When Sc replacing Hf in trigonal Ti2HfC3 (P-3m1, no. 164) (1 in 4) is calculated with r2SCAN, the substitution energy is 1.18 eV.
We ran WC on Al substituting for Cd in CdS (I4/mmm) (under +3% of biaxial strain in the (001) plane, 1 in 16) (remark: doubtful: it includes the strain energy of another functional's geometry) and found that its substitution energy is -1.07 eV.
We ran SevenNet-l3i5 (machine-learned potential) on Ge substituting for Ga in TlGaTe2 (I4/mcm) (1 in 8) and found that its substitution energy is 0.82 eV.
When Sn substituting for Sb in Na3Sb (Cmcm) (under -1.2% of biaxial strain in the (11-20) plane, 1 in 8) is calculated with PET-OMat-S+D3(BJ) (machine-learned potential), the substitution energy is 1.37 eV.
We ran SCAN on Sn replacing Ga in zinc-blende gallium nitride (1 in 16) (remark: doubtful: it includes the strain energy of another functional's geometry) and found that its substitution energy is 3.06 eV.
We ran LDA on Cl substituting for S (site 3 of 3) in Mo4S3Te5 (Cm) (1 in 6) (remark: doubtful: it includes the strain energy of another functional's geometry) and found that its substitution energy is 0.88 eV.
When As replacing S in a sheet of ordered GeSe0.75S0.25 (1 in 4) is calculated with PET-OMat-S (machine-learned potential), the substitution energy is 1.14 eV.
We ran r2SCAN on O replacing N (site 1 of 6) in monoclinic ordered Hf0.5Zr0.5N (Pm, no. 6) (1 in 12) and found that its substitution energy is -1.07 eV.
We ran MACE-MPA-0 (machine-learned potential) on Ge replacing Al in alpha-lithium aluminate (under +1% of biaxial strain in the (0001) plane ({111} on the underlying cubic axes), 1 in 13) and found that its substitution energy is 4.72 eV.
When F replacing O in cubic SnOS (P213, no. 198) (1 in 16) is calculated with PBE+D3(BJ) (remark: doubtful: it includes the strain energy of another functional's geometry), the substitution energy is -0.85 eV.
When Ge replacing In (next to 4 As) in orthorhombic AlIn2As2Sb (Imm2, no. 44) (1 in 10) is calculated with PBE (remark: doubtful: it includes the strain energy of another functional's geometry), the substitution energy is 0.73 eV.
When Mo substituting for W in WTeO6 (R-3) (under +1% of biaxial strain in the (0001) plane (on the ordered crystal's own axes), 1 in 4) is calculated with r2SCAN+rVV10 (remark: doubtful: it includes the strain energy of another functional's geometry), the substitution energy is 1.06 eV.
We ran PBE on Ga replacing Sn in tetragonal SnTiSr2O6 (I4/m, no. 87) (1 in 4) and found that its substitution energy is 1.20 eV.
We ran PBE+D3(BJ) on Cr substituting for Mo in WMoS3Se (P3m1) (1 in 4) (remark: doubtful) and found that its substitution energy is 0.85 eV.
We ran PBEsol on Au substituting for Pt in PtPdSi (I-4m2) (1 in 8) (remark: doubtful) and found that its substitution energy is 1.34 eV.
When As substituting for S in Hf2N2S (P63/mmc) (1 in 6) is calculated with SevenNet-l3i5 (machine-learned potential), the substitution energy is 2.04 eV.
When P replacing O (3-fold site) in hexagonal GaInO3 (P63/mmc, no. 194) (1 in 18) is calculated with PBE, the substitution energy is 5.51 eV.
When Zn replacing Ga in trigonal GaCu2ScO4 (P-3m1, no. 164) (1 in 4) is calculated with MACE-MPA-0 (machine-learned potential), the substitution energy is 1.37 eV.
When Ni replacing Cu in θ-CuAl2 (1 in 8) is calculated with MACE-MPA-0 (machine-learned potential), the substitution energy is -1.10 eV.
When Ni replacing Mn in rutile manganese(II) fluoride (P42/mnm, no. 136) (1 in 8) is calculated with PBE (remark: doubtful: it includes the strain energy of another functional's geometry), the substitution energy is 2.21 eV.
When Ga substituting for Si in LaPt3Si (Pmm2) (1 in 6) is calculated with PET-MAD-S 1.6 (machine-learned potential), the substitution energy is 0.81 eV.
We ran r2SCAN on Br replacing S in monoclinic Zr2O2TeS (P21, no. 4) (1 in 4) (remark: doubtful: it includes the strain energy of another functional's geometry) and found that its substitution energy is 1.37 eV.
We ran PBEsol on Hf substituting for Zr in ZrTiH4 (C2/m) (1 in 4) and found that its substitution energy is 0.14 eV.
We ran r2SCAN on K substituting for Ba in ThCr2Si2-type BaPd2As2 (I4/mmm) (1 in 5) and found that its substitution energy is 1.82 eV.